Computed values

C2H4⁺ + NiCl2 + 2e⁻ fragmentation channel of gas-phase NiCl2(C2H4) under electron impact | PBE0-D3(BJ)//ωB97X-D3(BJ) (remark: not checked against measurements) | Eth (thermochemical, 0 K) 10.83 eV
SnO + H⁻ channel of DEA to gaseous Sn(O)H | r²SCAN-D4//ωB97X-D3(BJ) (remark: not checked against measurements) | Eth (thermochemical, 0 K) 0.26 eV
gas-phase dissociative ionization e⁻ + YCl3(SMe2) → YCl3⁺ + Me2S + 2 e⁻ | r²SCAN-D4//ωB97X-D3(BJ) (remark: not checked against measurements) | Eth (thermochemical, 0 K) 11.60 eV
gas-phase ion-pair formation e⁻ + LaCl2(OMe) → LaCl2⁺ + OCH3⁻ + e⁻ | PBE0-D3(BJ)//ωB97X-D3(BJ) (remark: not checked against measurements) | Eth (thermochemical, 0 K) 9.33 eV
the gas-phase dissociative electron attachment e⁻ + SiCl2(C2H4) → SiCl2⁻ + C2H4 | r²SCAN-D4//ωB97X-D3(BJ) (remark: not checked against measurements) | Eth (thermochemical, 0 K) -0.17 eV
gas-phase dissociative ionization e⁻ + Ag(Me-amd) → Ag + Me-amd⁺ (rearranged) + 2 e⁻, Me-amd: N,N'-dimethylacetamidinato | PBE0-D3(BJ)//ωB97X-D3(BJ) (remark: not checked against measurements) | Eth (thermochemical, 0 K) 9.94 eV
the gas-phase ion-pair formation e⁻ + InMe2(NMe3) → InMe(NMe3)⁺ + CH3⁻ + e⁻ | ωB97M-V//ωB97X-D3(BJ) (remark: not checked against measurements) | Eth (thermochemical, 0 K) 7.69 eV
SnClI + Cl⁻ channel of DEA to gaseous SnCl2I | PBE0-D3(BJ)//ωB97X-D3(BJ) (remark: not checked against measurements) | Eth (thermochemical, 0 K) -1.46 eV